Computed values

We ran r2SCAN+rVV10//rev-vdW-DF2 on COOH* ⟶ CO2* + H* at the Si-terminated (011) facet of RhSi (MnP structure type, lattice constants b < a < c) (remark: the same calculation in rev-vdW-DF2 missed its lab check) and found that its forward barrier Ea,fwd, referenced to the adsorbed reactant is 0.83 eV.

We ran rev-vdW-DF2//r2SCAN+rVV10 on the reaction HfCp(OMe)3 → Hf(C5H5)(OMe)2* + OMe* (HfCp(OMe)3 = (cyclopentadienyl)trimethoxohafnium) on bare molybdenum(110) (1.12 nm² of surface per supercell) (remark: r2SCAN+rVV10 missed its lab check on barriers) and found that its activation energy Ea referenced to the adsorbed state is 0.51 eV and its TS energy relative to separated reactants is -2.39 eV.

When Mg/Ti co-doped rocksalt GaN with 25% Mg and 25% Ti on the cation sites (relaxed lattice parameters and positions (zero stress), one Ga24Mg12Ti12N48 SQS, no configurational averaging) is calculated with HSE06 on r2SCAN+rVV10 geometries (remark: the same calculation in r2SCAN+rVV10 missed its lab check), the energy relative to the wurtzite-type (B4) structure is 309.0 meV per formula unit.

We ran HSE06 on r2SCAN geometries on an In atom (neighbours O at 2.14, 2.14, 2.24, 2.27, 2.32 and 2.56 Å; nearest metal Ga at 3.10 Å; 1.98 Å from the defect) at an O vacancy (charge +2; the missing O was bonded to 1 In and 2 Ga; nearest metals In at 2.0 Å, Ga at 2.6 Å, Ga at 2.7 Å, Zn at 3.1 Å and Zn at 3.3 Å) in a-In–Ga–Zn–O with cation ratio In:Ga:Zn = 2:1:1 (remark: such values missed their lab check, which had only other elements; a learned potential made the glass) and found that its C_Q(¹¹⁵In) is 257 MHz and its asymmetry parameter η of the electric field gradient tensor is 0.69.

We ran r2SCAN on an In atom (bonded to 6 O; 2.83 Å from the defect) at interstitial H (charge +1; as a hydroxyl; nearest metals Ga at 2.3 Å, Zn at 2.6 Å, In at 2.8 Å, In at 2.9 Å and In at 3.0 Å) in amorphous InGaZnO4 (remark: such values missed their lab check, which had only other elements; a learned potential made the glass; includes a lasting rearrangement of the glass) and found that its C_Q(¹¹⁵In) is 177 MHz and its asymmetry parameter η of the electric field gradient tensor is 0.31.

When Sn diffusing by the vacancy mechanism in tetragonal Ti2N (P42/mnm) (on the Ti sublattice, in a pair with one Ti vacancy) is calculated with r2SCAN, the μ(Sn) in the lowest-energy state is 0.0 Bohr magnetons, the defect relaxation volume in the ground state is 3.4 Å^3, the d_min(Sn-Ti) in the lowest-energy configuration is 2.61 Å and the d_min(Sn-N) in the lowest-energy configuration is 2.86 Å.

When a Zn atom (neighbours O at 1.91, 2.01 and 2.05 Å; H at 1.67 Å; nearest metal Zn at 2.66 Å; 1.67 Å from the defect) at an O vacancy holding one H (charge -1; as H on metal; the missing O was bonded to 2 In and 2 Zn; nearest metals In at 1.3 Å, In at 1.7 Å, In at 2.8 Å, Zn at 3.8 Å and Ga at 3.8 Å) in amorphous In-Ga-Zn oxide (In:Ga:Zn = 3:1:2) is calculated with r2SCAN (remark: such values missed their lab check; a learned potential made the glass; metals trap two of the electrons, and in HSE06 such forms are almost never as stable as charge +1; the sign means little, as η is near 1), the ⁶⁷Zn C_Q is -21.6 MHz and the asymmetry parameter η of the electric field gradient tensor is 0.95.

We ran r2SCAN+rVV10 on polar orthorhombic (Pca21) HfO2 with Ce on 6.25% of the cation sites ((001) film, biaxial strain ε = -2%, one Hf30Ce2O64 quasirandom cell, lowest-lying unconstrained +P to −P path found, 32 f.u.) (remark: not checked against measurements; the path passes a structure below both polar states) and found that its activation barrier for ferroelectric switching is 36.5 meV per formula unit.

When H-H bond scission in adsorbed H2 to give 2 H* on Rh(111) is calculated with harmonic transition-state theory on r2SCAN+rVV10//rev-vdW-DF2 (remark: the same calculation in rev-vdW-DF2 missed its lab check on barriers; it probably has a faster way to split; the slab's lower magnetic state isn't used), the log10 of the backward rate constant in site⁻¹ s⁻¹ at 300 °C and unit coverages is 8.5 and the reactive sticking coefficient at 300 °C (log10) is 0.0.

When the aqueous reaction with reactants HCl and SiF2(OH)(OSiH3) and products SiH3(OH) and SiF2Cl(OH) (1 molar in pure water, molecules treated as undissociated, explicit solvent omitted) is calculated with ωB97M-V/C-PCM//B3LYP-D4 (remark: checked against only a few measurements), the Gibbs free energy change for the reaction at 25 °C is 32.4 kJ/mol.

When La-substituted In2O3 (Ia-3, 6.25% of the In sublattice, dopant concentration 1.9×10²¹ cm⁻³) (neutral dopants periodically arranged on sites of symmetry 2 with 6-fold oxygen coordination, undoped lattice constants from r2SCAN, SOC omitted) is calculated with r2SCAN (remark: not checked against measurements; another form is close in energy, and other methods may prefer it), the dopant-induced VB edge shift (host-core reference) is -0.053 eV, the retained spectral weight at the valence band maximum (VBM) is 94 %, the proportion of the VBM wavefunction residing on La is 2.0 %, the energy shift of the bottom of the conduction band on doping, with the cores of the host atoms lined up is 0.240 eV, the Bloch character retained by the conduction band edge is 88 % and the fraction of the conduction band edge state on lanthanum is 0.7 %.

When SiI* on Si-terminated C54-TiSi2(111) precovered with 17.6 Si*/nm² (slab area 1.36 × 10⁻¹⁴ cm² per cell) is calculated with RPBE//rev-vdW-DF2 (remark: the same calculation in rev-vdW-DF2 missed its lab check on clean surfaces; the surface itself rearranges; the layer rearranges into a lower form than its reference; the layer has a lower arrangement that the search missed; the search may have missed a lower arrangement of the layer), the formation energy E_f with respect to gaseous SiH4, HI and H2 is -1.24 eV and the adsorption energy difference from the bare surface (positive if weaker) is -0.72 eV.

We ran r2SCAN+rVV10 on Zn/Nb co-doped rocksalt GaN with 4.17% Zn and 2.08% Nb on the cation sites (relaxed lattice parameters and positions (zero stress), one Ga45Zn2NbN48 SQS, no configurational averaging) (remark: not checked against measurements) and found that its a-axis lattice parameter is 4.222 Å.

We ran ωB97M-V//ωB97X-D3(BJ) on gaseous AgCl (name: silver monochloride) and found that its energy change on structural relaxation of the cation after vertical ionization is -0.10 eV and its energy change of the anion on relaxation from the neutral geometry is -0.10 eV.

We ran ωB97M-V/C-PCM//B3LYP-D4 on Si–Si oxidation by ClO⁻(aq) in silicon modeled as the SiH2(SiH3)-SiH3 cluster (3 additional explicit water molecules, 1 M etchant, single-step oxidation, alternative to the lowest pathway found) (remark: this method missed its lab check) and found that its activation free energy at 25 °C (largest rise from the reactants or any earlier minimum) is 58.9 kJ/mol.

We ran ωB97M-V//ωB97X-D3(BJ) on the gas-phase dipolar dissociation e⁻ + Ni(CO)(PH3) → Ni(PH3)⁻ + CO⁺ + e⁻ (remark: not checked against measurements; unsure, as CCSD(T) disagrees; the double hybrid and the other functionals disagree) and found that its 0 K thermochemical threshold energy is 15.78 eV.

We ran r2SCAN+rVV10//rev-vdW-DF2 on CH2COH* dissociation to CH2CO* + H* at the (111) surface of iridium (remark: the same calculation in rev-vdW-DF2 missed its lab check) and found that its forward barrier Ea,fwd, referenced to the adsorbed reactant is 0.66 eV.

When a free pair of neutral sodium atoms (lowest electronic state found, relative to the separated-atom limit) is calculated with scalar-relativistic PBE0 (remark: not checked against measurements), the pair potential V(r) at r = 2.4 Å is -0.294 eV and the pair potential V(r) at r = 2.6 Å is -0.509 eV.

We ran r2SCAN ΔSCF on HSE06 geometries on an O atom (bonded to 2 Si at 1.63 to 1.64 Å with an angle of 155°; 2.6 Å from the defect's centre; 5.4 Å into the amorphous SiO2 from the interface at the Si face (0001) of 4H-SiC) at an O vacancy (charge 0; 4.6 Å into the amorphous SiO2 from the interface at the Si face (0001) of 4H-SiC) in a stack of nitrided SiO2/4H-SiC (polar faces) (remark: atoms' shifts narrowly missed their lab check; one small model of the interface) and found that its O 1s core-level shift relative to the same atom in the defect-free structure is -0.29 eV.

We ran transition-state theory on HSE06-D3(BJ)//r2SCAN+rVV10 on the reaction O-H* + WF6 → O-WF5* + HF on amorphous Al2O3 with 7.2 OH/nm² (surface cell area 1.11 nm², p = 10 Pa) (remark: r2SCAN+rVV10 missed its lab check on sticking probabilities; a higher saddle may lie on the way; one patch of a glass that a learned potential made; other bonds change too; the slab has a lower form) and found that its common logarithm of the rate coefficient for the reverse process (per second) at 250 °C is 7.2 and its log10 of the reaction probability per surface collision at 250 °C is 0.0.

When atomic Cl adsorbed on bare diamond(100), with symmetric dimers (2×1) (0.99/nm² coverage) is calculated with r2SCAN+rVV10 (remark: this method missed its lab check), the adsorption energy (negative if bound) is -3.42 eV and the adsorption energy relative to ½ Cl2 is -2.11 eV.

When the aqueous cleavage of the Ti-O bond of Ti(OH)3-OSi(OH)3 (a cluster model of a silicate of Ti) by H2O2 (keeping its O-O bond) (3 further explicit waters, etchant at 1 mol/L, a path on which the metal first binds the new group) is calculated with r2SCAN-D4/SMD//B3LYP-D4 (remark: this method missed its lab check; a lower path may exist; the metal has fewer neighbors than in many solids, so may react far more easily than its film; the metal may hold too few waters; ωB97M-V's barriers on metals are below measured ones; forms with a further bridge, which can be much lower, were left out), the activation free energy at 25 °C (largest rise from the reactants or any earlier minimum) is 41.2 kJ/mol and the log10(k_Eyring/s⁻¹) per bond at 25 °C with 1 mol/L etchant is 5.6.

We ran HSE06 on interstitial oxygen in amorphous indium gallium zinc oxide (In:Ga:Zn = 10:1:1) (at a site where it rests at charge 0 as a peroxide ion, with O bonded to In at 2.24 Å, Ga at 2.26 Å, In at 2.27 Å, and O bonded to In at 2.14 Å, In at 2.29 Å, Fermi level at the conduction band minimum, against ½O2) (remark: a learned potential made the glass; not checked against measurements, and a related check on crystals missed; a single hole may be bound too weakly; one site in one model) and found that its defect formation energy, q = -1 is 0.84 eV.

We ran HSE06-D3(BJ)//r2SCAN+rVV10 on the reaction HfCp(NMe2)3 → Hf(C5H5)(NMe2)2* + NMe2* (HfCp(NMe2)3 = (cyclopentadienyl)tris(dimethylamido)hafnium) on amorphous MoO3 with 4.1 OH/nm² (model of the native oxide on Mo) (1.46 nm² of surface per supercell) (remark: not checked against measurements; its electronic state is in doubt; one patch of a glass that a learned potential made) and found that its reaction energy from the separated reactants to the adsorbed products, with the surface annealed is -1.66 eV.

We ran ωB97M-V/SMD//B3LYP-D4 with no outer waters on the uncharged aqueous species [Cd(OH)2(H2O)3] (distorted square-pyramidal environment, total spin 0) and found that its partial charge on Cd from IAO population analysis is 1.53 e, its IAO charge per coordinated H2O (avg.) is 0.04 e, its mean partial charge per coordinated hydroxide in the intrinsic atomic orbital basis is -0.82 e and its most positive IAO partial charge among the hydrogen atoms is 0.425 e.

We ran HSE06 on interstitial O near the interface of amorphous Al2O3 on amorphous InGaZnO4 (0.5 Å into the amorphous InGaZnO4 from interface 1, bonded to 1 O at charge +2, bonded to 2 Ga + 1 Zn at charge -2) (remark: one site in one model) and found that its net spin magnetic moment in charge state +2 is 2 Bohr magnetons, its shortest bond distance from the O atom, to a neighboring O, charge state +2 is 1.198 Å, its q_IAO(O), charge state +2 is 0.18 e and its largest atomic Hirshfeld spin population, on O, charge state +2 is 1.05 Bohr magnetons.

We ran PBEsol + harmonic transition-state theory on rescaled r2SCAN geometries and vibrations on diffusion of interstitial H in cubic ZrC (Fm-3m) (over-barrier hopping only) (remark: not checked against measurements; most of the impurity would be trapped at vacancies, so a measured diffusivity would be lower) and found that its base-10 logarithm of the diffusivity D (m²/s) at 100 °C is -12.3, its base-10 logarithm of the diffusivity D (m²/s) at 400 °C is -9.9, its base-10 logarithm of the diffusivity D (m²/s) at 800 °C is -8.8, its activation energy for diffusion from the Arrhenius slope at 400 °C is 0.41 eV and its common logarithm of the diffusion frequency factor D₀ in m²/s at 400 °C is -6.9.

When gaseous SO(OH)2⁺ (doublet, cation of: sulfurous acid) is calculated with ωB97X-D3(BJ), the q_Hirshfeld per OH group is 0.21 e, the q_Hirshfeld(S) is 0.69 e, the Hirshfeld partial atomic charge on the oxygen without a bonded hydrogen neighbour is -0.11 e, the Hirshfeld spin population ρs of each OH group is 0.14, the net Hirshfeld spin population at the S site is 0.42 and the Hirshfeld spin population on the O atom not bonded to H is 0.30.

We ran r2SCAN on r2SCAN+rVV10 geometries on the reaction Si-H + NH3 → Si-NH2 + H2 of one molecule with one Si-H bond in hydrogenated amorphous SiCN with 39 atomic percent hydrogen (simulated as Si36N22C28H54) (arithmetic mean across 3 typical bonds) (remark: the same calculation in r2SCAN+rVV10 missed its lab check on reaction energies; the glass is a bond-switching model; at some sites it includes a lasting rearrangement of the glass) and found that its final-state energy relative to the free reactant molecule and pristine glass (by-product in the gas phase, negative if exoergic) is -0.28 eV.

We ran HSE06-D3//r2SCAN+rVV10 on EtCOOH adsorbed on amorphous SiO2 with 4.1 OH per nm² (molecularly adsorbed at 0.69 per nm²) (remark: the same calculation in r2SCAN+rVV10 missed its lab check; one small patch, and a learned potential made the glass; the surface is metastable, as it has a lower form) and found that its adsorption energy (negative if bound) is -1.21 eV.

We ran a collision-limit estimate on r2SCAN-D4//PBE0-D3(BJ) on the gas-phase reaction NBr2 → NBr + Br (remark: not checked against measurements) and found that its maximum possible log10 k∞ at 200 °C, k∞ in s⁻¹ is -1.8, its maximum possible log10 k∞ at 300 °C, k∞ in s⁻¹ is 1.3 and its maximum possible log10 k∞ at 400 °C, k∞ in s⁻¹ is 3.4.

We ran CCSD(T)//ωB97X-D3(BJ) on the gas-phase dissociation SiH2(vinyl) → SiH2 + C2H3 (remark: not checked against measurements) and found that its bond dissociation energy D_0 is 3.16 eV.